Computed values

| compound | symmetry | functional | remark | result |
|---|---|---|---|---|
| Li2CaCd2Te4 | C2/m | PBEsol | - | hole mass (harmonic mean over directions) 0.415 m_e |
| In2PbF4 | I4/mmm | rVV10 | - | hole mass (harmonic mean over directions) 1.962 m_e; shear modulus (Hill average) 14.75 GPa; Young's modulus (Hill average) 37.75 GPa; elastic constant C11 50.73 GPa; elastic constant C12 31.37 GPa |
| Li2YSbTe4 | P2/m | PBEsol | - | hole mass (harmonic mean over directions) 0.205 m_e; shear modulus (Hill average) 21.26 GPa; Young's modulus (Hill average) 53.17 GPa; Poisson's ratio (Hill average) 0.251; longitudinal speed of sound in a polycrystal 3.393 km/s; transverse speed of sound in a polycrystal 1.957 km/s |
| LiPbCl3 | Pm | r²SCAN | - | hole mass (harmonic mean over directions) 2.671 m_e |
| KICl | Cm | HSE06 | doubtful | hole mass (harmonic mean over directions) 1.348 m_e |
| ordered CaOBr0.75Cl0.25 | Cm | rVV10 | doubtful | hole mass (harmonic mean over directions) 1.187 m_e |
| Cs5AuI4 | I4/mmm | r2SCAN+D3(BJ)-ATM | - | hole mass (harmonic mean over directions) 1.433 m_e |
| Fr2Na3BrCl4 | Cm | r²SCAN | doubtful | hole mass (harmonic mean over directions) 2.296 m_e |
| Sb3AsS2Se4 | Cm | HSE06+D3(BJ) | - | hole mass (harmonic mean over directions) 0.331 m_e |
| CaTaNbO6 | Cm | r2SCAN+rVV10 | doubtful | hole mass (harmonic mean over directions) 1.459 m_e |
| BaGa2S2Te2 | Cccm | r²SCAN | doubtful | hole mass (harmonic mean over directions) 0.654 m_e |
| rubidium tellurate | I4/mmm | PBEsol | - | hole mass (harmonic mean over directions) 2.343 m_e; shear modulus (Hill average) 35.52 GPa; Young's modulus (Hill average) 88.79 GPa; elastic constant C11 180.2 GPa; elastic constant C12 26.63 GPa; elastic constant C13 21.94 GPa |
| Mg2Cd3HgTe6 | P3m1 | AM05 | - | hole mass (harmonic mean over directions) 0.164 m_e |
| PtTeCl2 | P-1 | GAM | - | hole mass (harmonic mean over directions) 1.272 m_e |
| Ga2S2Te | Cc | PBEsol | - | hole mass (harmonic mean over directions) 0.549 m_e; shear modulus (Hill average) 17.83 GPa; Young's modulus (Hill average) 44.10 GPa; Poisson's ratio (Hill average) 0.237; longitudinal speed of sound in a polycrystal 3.438 km/s |
| Zn2SbBr | P-4m2 | r²SCAN | - | hole mass (harmonic mean over directions) 0.342 m_e |